* PdAl7 (Cmcm, no. 63): DFT (r2SCAN) unscreened Drude plasma energy 7.17 eV, lowest of the three principal unscreened plasma energies 6.99 eV, lowest plasmon frequency 16.52 eV, −ε′/ε″ (633 nm) 1.7, solar-weighted absorptance of an optically thick sample 14 %, fraction of daylight transmitted by a 10-nm-thick film 10 %
* ThV2O6(SeO3) (Pbcm, no. 57): DFT (r2SCAN) closest V–O contact distance 1.65 Å, closest Se–O contact distance 1.68 Å, closest Th–O contact distance 2.35 Å
* ordered Ta0.2Nb0.8Ir (P4/mmm, no. 123): DFT (r2SCAN) reflectance at a wavelength of 450 nm 60 %, reflectance at a wavelength of 550 nm 56 %, reflectance at a wavelength of 633 nm 50 %, reflectance at a wavelength of 650 nm 49 %
* YbCr4Al8 (I4/mmm, no. 139): DFT (r2SCAN) normalized volume derivative of the magnetic moment, (V/M)(dM/dV) 0.98, bulk modulus 89.4 GPa
* SrLa2Sn9 (P4/mmm): DFT (r2SCAN) interband ε_2 at 3 eV 9.6, interband ε_2 at 5 eV 5.4
* Ni3Ir2 (R-3m, no. 166): DFT (r2SCAN) Ni 3d contribution to N(E_F) in states per eV per Ni atom 1.03, Ir 5d contribution to N(E_F) in states per eV per Ir atom 0.91
* ScAuSi (P-6m2, no. 187): DFT (r2SCAN) mean net atomic charge of Sc from Bader analysis 1.63 e, mean net atomic charge of Au from Bader analysis -1.51 e, mean net atomic charge of Si from Bader analysis -0.12 e
* ScMnCoGe2 (I-4m2): DFT (r2SCAN) n(Ge 4s) per atom summed over filled states 1.4, occupied Ge 4s band center relative to the Fermi level -9.58 eV, n(Ge 4p) per atom summed over filled states 3.3, occupied Ge 4p band center relative to the Fermi level -3.65 eV
* Ba2SrTaO6 (P21/c, no. 14): hybrid DFT (HSE06) computed bandgap 0.35 eV
* BaOsO5 (Imm2, no. 44): hybrid DFT (HSE06) computed bandgap 2.68 eV
* CsEuHgTe3 (Cmcm): r2SCAN+rVV10 formation energy -1.09 eV/atom
* Mg3Rh2In7 (C2/c, no. 15): DFT (r2SCAN) electric field gradient V_zz at Rh 0.78 ×10²¹ V/m², quadrupole asymmetry parameter for rhodium 1